Calculated properties

r²SCAN gives Mg₂Zr₃N₅ (I4/mmm) a shear modulus G of 163 GPa and an elastic modulus of 394 GPa.

r²SCAN predicts that ScZr₇C₈ (Fm-3m) has a shear modulus G of 158 GPa and an elastic modulus of 383 GPa.

LDA gives Ag₁₄Sb₁₂O₃₇ (R3) a shear modulus G of 33 GPa and an elastic modulus of 88 GPa.

r²SCAN gives alpha-Sm2S3 (Pnma) a shear modulus G of 40 GPa and an elastic modulus of 104 GPa.

r²SCAN gives Cs₂Sc₆S₉ (P-31m) a shear modulus G of 30 GPa and an elastic modulus of 74 GPa.

r²SCAN+rVV10 gives LiAl₅Sb₅I (Pmn2₁) a shear modulus G of 22 GPa and an elastic modulus of 56 GPa.

r²SCAN gives LiCu5Pt6O12 (P2/m) a shear modulus G of 46 GPa and an elastic modulus of 126 GPa.

r²SCAN gives Na2CdO2 (I4/mmm) a shear modulus G of 19 GPa and an elastic modulus of 50 GPa.

r²SCAN predicts that LiTi16Ta5C14O9 (P1) has a shear modulus G of 135 GPa and an elastic modulus of 332 GPa.

PBEsol predicts that normal spinel Mg2TiO4 (Fd-3m) has a shear modulus G of 82 GPa and an elastic modulus of 211 GPa.

r²SCAN gives KBTeO₅ (Pna2₁) a shear modulus G of 89 GPa and an elastic modulus of 216 GPa.

r²SCAN predicts that K2Ra2BaO4 (Cm) has a shear modulus G of 17 GPa and an elastic modulus of 44 GPa.